{"compound": "omega-B2W (10-10) surface", "system": "terminated by 2 B over W2B3 and, on the other side, terminated by W2B3 over W2B3", "method": "r2SCAN", "avg. surface energy γ_s [J m⁻²]": 3.06, "mean direction-averaged surface stress (tensile positive) [N/m]": 1.9}
{"compound": "tetragonal ordered BeTe0.5Se0.5", "space_group": "#122", "system": "F at the Se position (FSe)", "method": "r²SCAN with HSE06 band edges", "zero-phonon line for hole capture in charge state 0 [eV]": 2.14, "lattice relaxation energy for hole capture by the 0 charge state [eV]": 0.77, "mean phonon energy E_ph for capture of a hole by the 0 charge state [meV]": 40, "HR factor S, lower limit (h⁺ capture, charge state 0)": 19.2, "ΔE_b (classical, nonradiative hole capture, q = 0) [eV]": 0.61, "PL band maximum ħω_max for radiative capture of a VBM hole in charge state 0 [eV]": 1.37}
{"compound": "hexagonal BNi4Y (10-11) surface", "space_group": "#191", "system": "terminated by half a layer of Y over Ni", "method": "r2SCAN", "shift of the outer Y atoms toward the vacuum, relative to the slab midplane [Å]": -0.04}
{"compound": "SnxTi1−xSe2 (x = 0.485)", "space_group": "#164", "system": "configurationally random alloy", "method": "r²SCAN+rVV10", "avg. NN spacing (Sn–Se) [Å]": 2.70, "avg. NN spacing (Ti–Se) [Å]": 2.58}
{"compound": "orthorhombic BCo6Ge2 (031) surface", "space_group": "#38", "system": "terminated by 2 Co over Ge", "method": "r2SCAN", "workfunction [eV]": 4.43}
{"compound": "rhombohedral GaO6RhSr3 (01-12) surface", "space_group": "#167", "system": "terminated by half a layer of SrGa over O, from the bulk band edges", "method": "HSE06", "VBM depth below vacuum [eV]": 4.04}
{"compound": "beta-FeHTi (001) surface", "space_group": "#51", "system": "terminated by 2 H over Ti and, on the other side, terminated by Ti over Fe", "method": "r2SCAN", "avg. surface energy γ_s [J m⁻²]": 1.61, "mean direction-averaged surface stress (tensile positive) [N/m]": 3.1}
{"compound": "Cs3SbS4·H2O", "space_group": "P21/c", "system": "(001) surface, ending in Cs over S, from the bulk band edges", "method": "HSE06", "CBM depth below vacuum [eV]": 1.61}
{"compound": "tetragonal CdP2Si", "space_group": "#122", "system": "antisite Si on the P sublattice (SiP)", "method": "HSE06", "PL band width W(300 K) for electron capture by the 0 state [eV]": 0.28}
{"compound": "rhombohedral CMgN2", "space_group": "#166", "system": "H interstitial defect (H_i)", "method": "r²SCAN with HSE06 band edges", "zero-phonon line for hole capture in charge state 0 [eV]": 2.96, "lattice relaxation energy for hole capture by the 0 charge state [eV]": 2.30, "mean phonon energy E_ph for capture of a hole by the 0 charge state [meV]": 92, "HR factor S, lower limit (h⁺ capture, charge state 0)": 24.9, "ΔE_b (classical, nonradiative hole capture, q = 0) [eV]": 0.05}
{"compound": "orthorhombic AsCuF7", "space_group": "#74", "system": "Cu diffusion via vacancies, ion charge: 2, path: the easiest", "method": "r²SCAN on a learned potential's paths", "E_m [eV]": 1.41}
{"compound": "kesterite Ag2Se4SiZn", "system": "Se vacancy (VSe)", "method": "r²SCAN with HSE06 band edges", "PL band width W(300 K) for electron capture by the +2 state [eV]": 0.39}